DFT results

monoclinic RhCeRbS$_3$ (space group #11) was studied in r2SCAN+rVV10, where its magnetic moment per atom equals 0.0 Bohr magnetons per atom.
Within r2SCAN+U shifted to the HSE06 gap, Y2MnGe4O12 (space group Cmme) is found to have a direct absorption edge (α = 1 μm⁻¹) of 4.69 eV, a computed optical absorption onset relative to E$_g$ of 1.32 eV, a direct absorption edge (α = 10 μm⁻¹) of 5.91 eV, a direct contribution to the absorption coefficient at 589 nm of 0.00 per μm and an ideal solar cell efficiency η (thickness L = 0.5 μm, direct absorption) of 0.1 %.